Simulation summary

At the DFT-r2SCAN level, orthorhombic AlOF (Pmn21, No. 31) shows a density ρ of 3.67 g/cc and an energy of cohesion of 5.91 eV per atom.
According to r2SCAN+rVV10, tetragonal CrBaO4 (I-42m, No. 121) has a net magnetization of 0.00 Bohr magnetons per atom.
At the DFT-r2SCAN level, a (11-20)-oriented surface of hexagonal Pt2NdH2 (P6/mmm, No. 191) shows a γ_surf of 1.10 J/m^2.
According to VASP (PBEsol with hybrid band edges), Be-doped BP (10^18.2 cm⁻³) grown at 1100 °C with an anion share of 0.45 (remark: in holes, at the solubility limit) has a log₁₀ of the upper limit on doping in cm⁻³ of 18.71.
At the DFT-r2SCAN level, rhombohedral PtBa2 (R-3m, No. 166) shows a calculated band-gap energy of 0.00 eV.
According to DFT-r2SCAN, the (110) surface of CaLuPt2 (Pm-3m) has a γ_surf of 1.08 J/m^2.
At the r2SCAN+rVV10 level, monoclinic ScNa3Br6 (C2/m, No. 12) shows a heat of formation of -1.85 eV per atom.
At the VASP (PBEsol with hybrid band edges) level, ZnTe, doped with 10^17 cm⁻³ As, grown at 800 °C with anion share 0 shows a log10 hole carrier concentration (cm-3) of 16.96, a base-10 logarithm of the compensating charge per cubic centimeter of 14.67, a log10 dopant solubility [cm^-3] of 19.23 and a thermodynamic supersaturation of -0.932 eV.
According to r2SCAN+rVV10, the (111) surface of Heusler Pd2TiSn (Fm-3m) has an E_vac − EF of 4.83 eV.
According to VASP (PBE, initial state), the O-bridged dimer H2N-Si-O-Si-H (ε = +1.5%) has a ΔEB(O 1s) of -0.30 eV, a ΔEB(N 1s) of -0.31 eV, a left-atom Si 2p core level shift of 0.57 eV and a shift in 2p binding energy of the Si atom on the right of 0.49 eV.
According to DFT-PBE, bcc Mo has a net magnetization of 0.00 Bohr magnetons per atom.
According to DFT-HSE06, rhombohedral Ca11Te9Cl4 (R-3m, No. 166) has a calculated direct gap Eg^dir of 3.67 eV.
According to DFT-PBE, A15 AlMo3 (Pm-3n, No. 223) has a net magnetization of 0.00 Bohr magnetons per atom.
According to DFT-r2SCAN, barylite-1O (Be2BaSi2O7) has a net magnetization of 0.00 Bohr magnetons per atom.
According to r2SCAN with spin-orbit coupling, monoclinic CdTl2Cl4 (C2/c, No. 15) has a r²SCAN spin-splitting energy ΔE at the VBM of 0.000 meV, an αR (VBM, r2SCAN) of 0.00 eV Å, a conduction-band-edge spin splitting calculated with r²SCAN of 0.000 meV, a r2SCAN Rashba coefficient αR at the CBM of 0.00 eV Å and a valence-band-edge valley splitting calculated with r²SCAN of 0.000 meV.
At the DFT-r2SCAN level, scheelite-type MoCaO4 shows a STH binding energy of 0.41 eV and an ε_STH − ε_VBM of 1.36 eV.
According to DFT-PBE, rammelsbergite (NiAs2) has a heat of formation of -0.26 eV per atom.
According to r2SCAN (on a learned potential's structures, which DFT didn't relax again where its forces were small, with any size correction from that potential's own relaxations), tetragonal Na3SbS4 (P-421c, No. 114) (ion: Na, by: vacancy, directions: 1) has an activation energy for sodium vacancy hopping of 0.01 eV.
At the r2SCAN+rVV10 level, a (001)-oriented surface of tetragonal AlPtSr (P4/nmm, No. 129) shows an E_vac − EF of 2.32 eV.
At the DFT-r2SCAN level, cubic Ni3MgC (Pm-3m, No. 221) (remark: the magnetic order is undecided) shows a maximum on-site magnetic moment of 0.16 μB, a net magnetization of 0.12 T, a magnitude of the spin polarisation P at the Fermi energy of 65 % and a lowest energy among non-FM spin configurations, referenced to FM of 1 meV per magnetic atom.
According to DFT-r2SCAN, wurtzite-derived BeCN2 has a net magnetization of 0.00 Bohr magnetons per atom.
At the DFT-r2SCAN level, rhombohedral Al3IrHf2 (R-3m, No. 166) shows a density ρ of 10.51 g/cc, an energy relative to competing phases of -29 meV atom⁻¹, an energy of cohesion of 5.89 eV per atom and a density of states at the Fermi energy of 0.50 per eV per atom.
At the DFT-r2SCAN level, LaNbN2 (R-3m) shows a density ρ of 7.97 g/cc, an energy of cohesion of 6.34 eV per atom and a density of states at the Fermi energy of 0.449 per eV per atom.
According to DFT-r2SCAN, tetragonal LuOI (P4/nmm, No. 129) has a r2SCAN electronic dielectric constant of 4.52.
At the r2SCAN with spin-orbit coupling level, Ra2Ca2Bi2O (I4/mmm) shows an energy gap at the r²SCAN level with spin–orbit interaction of 0.16 eV.
At the DFT-r2SCAN level, tetragonal Pd4Eu2As3 (I-4m2, No. 119) shows a cell volume per atom of 20.2 A^3/atom.
At the DFT-PBE level, H–Si–S–Si–Cl dimers shows a strain and steric energy of 0.36 eV per dimer and an ionization energy (IE) of 5.60 eV.
At the r2SCAN+rVV10 level, Pt2Ag7 (P-3m1) shows a net magnetization of 0.00 Bohr magnetons per atom.
According to HSE06+D3, tetragonal In2CdS4 (I-4, No. 82) has a calculated band-gap energy of 2.60 eV. Experimentally, In2CdS4 (Fd-3m) has a band gap of 2.28 eV (300 K, indirect, absorption).
According to DFT-r2SCAN, monoclinic ordered In0.25Al0.75N (Pm, No. 6) has an energy relative to competing phases of 70 meV atom⁻¹.
At the DFT-r2SCAN level, AcTc2C2 (Fddd) shows a net magnetization of 0.00 Bohr magnetons per atom.
At the DFT-r2SCAN level, rhombohedral PaCF (R-3m, No. 166) shows a net magnetization of 0.00 Bohr magnetons per atom.